DFT results

According to DFT (r2SCAN), ZrRhAu in P63/mmc has a per-atom electron population of the occupied Zr(4d) states of 2.9, a DOS-weighted average of E − EF over occupied Zr 4d states of -2.84 eV, a per-atom electron population of the occupied Rh(4d) states of 8.4, a DOS-weighted average of E − EF over occupied Rh 4d states of -2.55 eV, a per-atom electron population of the occupied Au(5d) states of 9.6 and a DOS-weighted average of E − EF over occupied Au 5d states of -5.16 eV.

At the hybrid DFT (HSE06) level, RbIrO3 in #63 shows a calculated bandgap energy of 0.00 eV.

At the DFT (r2SCAN) level, NbFeRuPt in #47 shows a volume-normalized absorption cross section of a small nanosphere in water (400–700 nm) of 7.6 μm²/μm³ and a volume-normalized absorption cross section of a small nanosphere in water (700–1350 nm) of 2.9 μm²/μm³.

At the DFT (r2SCAN) level, GaSnAsO6 in P-31c shows a compression modulus of 222 GPa.

At the DFT (r2SCAN) level, La2Ir3ZnSb4 in #115 shows a N(EF) with SOC of 0.43 per eV per atom.

According to DFT (r2SCAN), bismuth titanate (Bi4Ti3O12) in #9 has an electron effective mass along [001] of 0.91 m_e and an electron effective mass along b of 1.0 m_e.

At the r²SCAN+U level, K2CoCl2F2 in #12 shows a mean combined spin moment of each Co atom and the polarization it induces of 3 Bohr magnetons.

According to DFT (r2SCAN), CrPt12Sn3 in #123 has a 3d-projected local density of states at the Fermi level per eV per chromium atom of 2.80, a 5d-projected local density of states at the Fermi level per eV per platinum atom of 0.69, a 5s-projected local density of states at the Fermi level per eV per tin atom of 0.047 and a 5p-projected local density of states at the Fermi level per eV per tin atom of 0.12.

According to hybrid DFT (HSE06), ZnVF5 in P21/c has a maximum magnitude of the atomic-sphere moment μ(V) of 1.51 Bohr magnetons.

At the r²SCAN+rVV10 level, ZrNBr in R-3m shows an EFG Vzz (Zr) of 3.32 ×10²¹ V/m², an asymmetry parameter of the electric field gradient at Zr of 0.00, an absolute value of the nuclear quadrupole coupling constant of zirconium of 14.1 MHz, a maximum zirconium nuclear quadrupole resonance (NQR) frequency of 4.24 MHz, an EFG Vzz (N) of -0.84 ×10²¹ V/m² and an asymmetry parameter of the electric field gradient at N of 0.00.

According to DFT (r2SCAN), AgBiIn4S8 in #160 has an elastic shear modulus of 19.5 GPa, a Young's modulus of 53.3 GPa, a Poisson ratio of 0.37, a density of 5.11 g/cc, a hydrostatic bulk modulus of 67.1 GPa and an A^U of 1.2.

At the r²SCAN+rVV10 level, ZrSnSeS3 in #31 shows an elastic stiffness constant C44 of 6.8 GPa, an elastic stiffness constant C55 of 8.7 GPa and an elastic stiffness constant C66 of 35.8 GPa.